First-principles data

At the PBEsol on HSE06 geometries level, the (Nb(Zr) + Cl(O)) complex in baddeleyite (ZrO2) (charge -1, spin 1/2, on the O site with 3 Zr at a mean 2.09 Å, about C1 symmetry, nucleus: O with 3 Zr at 2.05 to 2.16 Å, 3.42 Å from the atom with the most spin) shows an isotropic part of the ¹⁷O hyperfine tensor of -3.32 MHz, a uniaxial hyperfine constant b of the oxygen-17 nucleus (A∥ = a + 2b) of -1.77 MHz, an oxygen-17 quadrupole coupling constant (QCC) of -0.44 MHz and a N↑ − N↓ in the atom's Voronoi cell of 0.020 electrons. At the HSE06 level, the (W(Hf) + La(Hf)) complex in monoclinic HfO2 (charge +2, spin 1/2, about C1 symmetry, nucleus: O with 3 Hf at 2.04 to 2.14 Å, 2.83 Å from the atom with the most spin) shows an isotropic part of the ¹⁷O hyperfine tensor of -2.67 MHz, a uniaxial hyperfine constant b of the oxygen-17 nucleus (A∥ = a + 2b) of -2.88 MHz, a N↑ − N↓ in the atom's Voronoi cell of 0.016 electrons and a PAW-sphere p spin population of the atom of 0.014 electrons.